Simulation summary

gaseous Ga(acac)3, name: tris(acetylacetonato)gallium by G0W0@ωB97X-D3(BJ)//ωB97X-D3(BJ) (remark: not checked against measurements) => vertical ionization energy from occupied level 32 (counted from the HOMO, degenerate levels as one) 31.6 eV